Fe7Ga in I4/mmm (+3% biaxial strain in the (110) plane) was studied in PBEsol, where its density of states within about 0.2 eV of the Fermi energy equals 0.944 states/eV per atom, its spin polarization P close to the Fermi level equals -0.95 %, its highest spin moment of any atom equals 2.365 μ_B, its E_strained − E_unstrained equals 12.35 meV/atom and its mean in-plane normal stress in the tension-positive convention equals 6.108 GPa. Within rVV10, GeSe in P21/m (on the lattice of SnSe) is found to have a highest phonon frequency at q = 0 for the cell used in the calculation of 183.8 cm⁻¹. Sc2Se2O6ClF in Pm was studied in r2SCAN, where its harmonic mean of the directional hole effective masses equals 3.402 m_0 and its highest phonon frequency at q = 0 for the cell used in the calculation equals 881.8 cm⁻¹. Within r2SCAN+SOC, Ti3Ir2CuGa2Al in Amm2 is found to have a density of states within about 0.2 eV of the Fermi energy of 0.406 states/eV per atom. Ca3Sn2O7 (calcium tin oxide) in Cmmm was studied in PBEsol, where its lowest optical phonon frequency at Γ (imaginary shown as negative) equals -164.2 cm⁻¹, its average electronic part of the relative permittivity equals 4.295 and its long-wavelength refractive index n∞ averaged over polarisation directions equals 2.072. ZnSe (zinc selenide) in I4/m was studied in vdW-DF3-opt2, where its E_form equals -0.51 eV/atom. In experiments on ZnSe (F-43m), the formation enthalpy is -163 kJ/mol (298 K). Within BEEF-vdW, TaSi2C3 in Imm2 is found to have a density of states within about 0.2 eV of the Fermi energy of 0.366 states/eV per atom. Within HSE06, Cd5Sn3Se8 (cadmium tin selenide) in R-3m (biaxially strained by -3% in the (0001) plane) is found to have a mean atomic volume of 23.8 Å3/atom.